DFT results

When gaseous La(iPr-fmd)3 (name: tris(N,N'-diisopropylformamidinato)lanthanum) is calculated with ωB97X-D3(BJ), the Hirshfeld charge of the lanthanum atom is 0.72 e and the Hirshfeld charge on each N,N'-diisopropylformamidinato ligand is -0.24 e.
When gaseous La(OH)(OEt)2⁻ (doublet, anion of: diethoxo(hydroxo)lanthanum) is calculated with ωB97X-D3(BJ), the Hirshfeld charge of the lanthanum atom is 0.27 e, the Hirshfeld (stockholder) charge of coordinated OH is -0.40 e, the q_Hirshfeld(OEt) is -0.43 e, the unpaired spin population on lanthanum from Hirshfeld analysis is 0.95, the spin population (Hirshfeld) of the hydroxido ligand is 0.01 and the Hirshfeld spin population on each ethoxo ligand is 0.02.